Calculated properties

- sapphire (alumina), chlorine–carbon defect pair (Cl<sub>O</sub>–C<sub>O</sub>), charge 0, spin 1/2, about C1 symmetry, nucleus: Al with 3 O at 1.76 to 1.87 Å, 1 C at 1.97 Å and 1 Cl at 2.19 Å, 1.97 Å from the atom with the most spin: r2SCAN on HSE06 geometries quadrupole coupling constant C<sub>Q</sub>(²⁷Al) 11.2 MHz, site spin magnetisation (Voronoi-cell integration) 0.021 electrons
- wurtzite AlN (P63mc), S on N's site next to Zr on Al's site, charge +1, spin 1/2, about Cs symmetry, nucleus: Al with 3 N at 1.85 to 1.86 Å and 1 S at 2.20 Å, 3.83 Å from the atom with the most spin: r2SCAN on HSE06 geometries quadrupole coupling constant C<sub>Q</sub>(²⁷Al) 11.0 MHz, site spin magnetisation (Voronoi-cell integration) 0.019 electrons